Computed values

When the reaction [C4H7O2]* + HfCp(NMe2)3 → NMe2* + [C4H7O2]Hf(C5H5)(NMe2)2* (HfCp(NMe2)3 = (cyclopentadienyl)tris(dimethylamido)hafnium) at a full inhibitor layer of butanoic acid (bound by nPrCOOH → C4H7O2* + ½ H2; 6.1 per nm²) on bare Cu(111) surface (A = 1.48 nm² per cell) is calculated with r²SCAN+rVV10 (remark: not checked against measurements; a surface atom is drawn up, over an unknown barrier; from a constrained structure, not a true saddle), the transition-state energy (relative to the separated reactants) is 5.43 eV and the activation barrier (from the adsorbed state) is 5.97 eV.
We ran r²SCAN+rVV10 on the reaction [C4H9S]* + AlH3(NMe3) → H* + [C4H9S]AlH2(NMe3) (AlH3(NMe3) = trihydrido(trimethylamine)aluminium) at a full inhibitor layer of butanethiol (bound by BuSH → C4H9S* + ½ H2; 5.7 per nm²) on bare Ru(0001) surface (A = 1.57 nm² per cell) (remark: not checked against measurements; from a constrained structure, not a true saddle; other bonds change too; the top may be a constrained point on the way into the layer) and found that its transition-state energy (relative to the separated reactants) is 1.92 eV.
When the reaction [C4H9S]* + Y(MeCp)3 → MeCp* + [C4H9S]Y(MeCp)2 (Y(MeCp)3 = tris(methylcyclopentadienyl)yttrium) at a full inhibitor layer of butanethiol (bound by BuSH + OH* → C4H9S* + H2O; 3.3 per nm²), less one molecule per cell, on OH-terminated amorphous HfO2 (6.7 OH nm⁻²) (A = 1.19 nm² per cell) is calculated with r²SCAN+rVV10 (remark: not checked against measurements; from a constrained structure, not a true saddle; one patch of a glass that a learned potential made; the constraint may raise the top; the products lie above the transition state), the transition-state energy (relative to the separated reactants) is 0.96 eV.
We ran optB88-vdW//r²SCAN+rVV10 on the reaction Ru(EtCp)2 → C14H17Ru* + H* (by C-H scission, on the surface's metal atoms; Ru(EtCp)2 = bis(ethylcyclopentadienyl)ruthenium) at a full inhibitor layer of octylphosphonic acid (bound by OctPO3H2 → PC8H18O3* + ½ H2; 5.0 per nm²) on bare TiN(100) slab (A = 1.78 nm² per cell) (remark: not checked against measurements; from a constrained structure, not a true saddle) and found that its transition-state energy (relative to the separated reactants) is 2.76 eV and its shift of the transition-state energy by the inhibitor (inhibited less uninhibited surface, each at its best site) is 2.55 eV.
We ran rev-vdW-DF2//r²SCAN+rVV10 on the reaction [C2H4S2]H* + Hf(NMe2)4 → [C2H4S2]Hf(NMe2)3* + HNMe2 (Hf(NMe2)4 = tetrakis(dimethylamido)hafnium) at a full inhibitor layer of 1,2-ethanedithiol (bound by ethanedithiol + NH2* → C2H5S2* + NH3; 3.4 per nm²), less one molecule per cell, on a-Si3N4 with 4.3 NH2/nm² and 4.3 NH/nm² (A = 1.16 nm² per cell) (remark: not checked against measurements; its edge-sharing tetrahedra may be unusually reactive; one patch of a glass that a learned potential made; the reference layer relaxed to a lower form; the slab has a lower form) and found that its transition-state energy (relative to the separated reactants) is -0.57 eV, its activation barrier (from the adsorbed state) is 0.23 eV, its reaction energy (from the separated reactants to the adsorbed products) is -1.41 eV and its reaction energy (from the separated reactants to the separated products) is -0.97 eV.
When the reaction [C4H9S]* + HfCp(OMe)3 → OMe* + [C4H9S]Hf(C5H5)(OMe)2 (HfCp(OMe)3 = (cyclopentadienyl)trimethoxohafnium) at a full inhibitor layer of butanethiol (bound by BuSH → C4H9S* + ½ H2; 6.1 per nm²), less one molecule per cell, on bare W(110) (1.48 nm² cell) is calculated with r²SCAN+rVV10 (remark: not checked against measurements; from a constrained structure, not a true saddle; the reference layer relaxed to a lower form), the transition-state energy (relative to the separated reactants) is 2.78 eV and the activation barrier (from the adsorbed state) is 3.51 eV.
We ran optB88-vdW//r²SCAN+rVV10 on the reaction [C6H5FN]* + MoCl5 → Cl* + [C6H5FN]MoCl4 at a full inhibitor layer of FC6H4NH2 (bound by FC6H4NH2 + OH* → C6H5NF* + H2O; 3.6 per nm²), less one molecule per cell, on OH-terminated amorphous Al2O3 (7.2 OH nm⁻²) (A = 1.11 nm² per cell) (remark: not checked against measurements; from a constrained structure, not a true saddle; one patch of a glass that a learned potential made; the products lie above the transition state; the slab has a lower form) and found that its transition-state energy (relative to the separated reactants) is -0.20 eV.
When the reaction O-H* + MoO2Cl2 → O-MoO2Cl* + HCl at a full inhibitor layer of phenylphosphonic acid (bound by PhPO3H2 + OH* → PC6H6O3* + H2O; 3.4 per nm²), less one molecule per cell, on OH-terminated amorphous SiO2 (4.1 OH nm⁻²) (A = 1.45 nm² per cell) is calculated with rev-vdW-DF2//r²SCAN+rVV10 (remark: not checked against measurements; one patch of a glass that a learned potential made; the slab has a lower form), the transition-state energy (relative to the separated reactants) is 0.29 eV, the activation barrier (from the adsorbed state) is 1.45 eV, the reaction energy (from the separated reactants to the adsorbed products) is 0.26 eV and the reaction energy (from the separated reactants to the separated products) is 0.20 eV.